{"compound": "HfCSi", "space_group": "No. 43", "system": "at 1.5 GPa", "method": "PET-MAD-S 1.6 (machine-learned potential)", "volume per atom [Å³ per atom]": 13.8}
{"compound": "Au4NBr", "space_group": "No. 215", "method": "DFT-LDA", "electron band mass [m0]": 0.48}